A (100) slab of HfSiW (ca. 10 Å thick) was studied in DFT-LDA, where its electronic density of states near the Fermi level (within about 0.2 eV) equals 0.594 states/eV per atom.
orthorhombic AlLuPt(001) surface (No. 62) (film thickness 11.5 Å) was studied in r²SCAN+SOC, where its electronic density of states near the Fermi level (within about 0.2 eV) equals 0.575 states/eV per atom.
rhombohedral BiNiSn(11-20) surface (No. 166) (film thickness 8.5 Å) was studied in GGA-PBEsol (remark: doubtful), where its electronic density of states near the Fermi level (within about 0.2 eV) equals 0.463 states/eV per atom.
orthorhombic BaPd₂Sr₂ (No. 36) was studied in HSE06 hybrid DFT, where its electronic density of states near the Fermi level (within about 0.2 eV) equals 0.406 states/eV per atom.